crystal & space group & case & theory & remark & result \\
\hline
Bi2PbSe4 & - & two-dimensional (2D) nanosheet, +3% in-plane uniaxial strain perpendicular to the shortest lattice vector, other dimensions fixed & SCAN & - & calculated energy gap 0.91 eV \\
rhombohedral AlLu2O6Sc & R3, No. 146 & - & DFT (PBE) & doubtful & mh* (harmonic average over directions) 2.237 m₀ \\
orthorhombic ordered Ge0.5Si0.5O2 & Cmmm, No. 65 & (001) in-plane biaxial strain of +2% & PET-OMat-S (machine-learned potential) & without LO-TO splitting & highest Γ-point phonon frequency 805 cm-1 \\
Cu2ClI & Amm2 & - & r2SCAN+rVV10 & - & CBM effective mass 0.25 m₀ \\
tetragonal ordered Rb0.5K0.5Br0.5I0.5 & P4/mmm, No. 123 & (001) in-plane biaxial strain of +2.4% & GW (G0W0 from PBE) & - & calculated lowest direct band-gap energy E_dir 6.152 eV \\
rhombohedral ordered Sn0.25Ge0.75O2 & R-3, No. 148 & - & PW91 & doubtful: it includes the strain energy of another functional's geometry & E_form -1.35 eV per atom \\
trigonal Ge2S5SbSc & P3m1, No. 156 & - & MACE-MPA-0 (machine-learned potential) & doubtful: it includes the strain energy of another functional's geometry & E_form -0.65 eV per atom \\
cubic spinel O4SiZn2 & - & - & AM05 & doubtful: it includes the strain energy of another functional's geometry & ΔE relative to Pbam -30.09 meV/atom \\